{"compound": "AlOs", "space_group": "Pm-3m, no. 221", "method": "r2SCAN", "remark": "not checked against measurements", "bulk Sharvin conductance per unit area in the [011] direction at 300 K [×10¹⁵ S/m²]": 1.36}
{"compound": "Ir(111), with a quarter layer of O in fcc hollows (2×2)", "system": "O atom (in C4CrO4; bonded to C, and to Ir of the surface) of reacted Cr(CO)6 (split into C4CrO4 (on Ir), CO2 (with O from the slab, with no bond to the surface) and CO (on Ir)), coverage 0.98 per nm²", "method": "r2SCAN ΔSCF on r2SCAN+rVV10 geometries", "remark": "its lab check passed, but had no case like this; other products may be lower", "BE(O 1s) relative to the Fermi edge with single-line experimental calibration [eV]": 531.41}
{"compound": "H_fcc/Ru(0001) at θ_H = 1", "system": "C atom (in a molecule with no bond to the surface; bonded to 3 C) of intact adsorbed benzaldehyde, at a coverage of 0.99/nm²", "method": "RPBE ΔSCF on r2SCAN+rVV10 geometries", "remark": "its lab check passed, but had no case like this; a charge-transfer final state, so the main line may lie higher", "BE(C 1s) relative to the Fermi edge with single-line experimental calibration [eV]": 284.22}
{"compound": "nickel disilicide (NiSi₂)", "space_group": "Fm-3m, no. 225", "system": "Osᵢ", "method": "r2SCAN", "remark": "not checked against measurements; it pushes an atom of Ni off its site", "dissolution energy of Os, referenced to bulk Os [eV]": 0.60}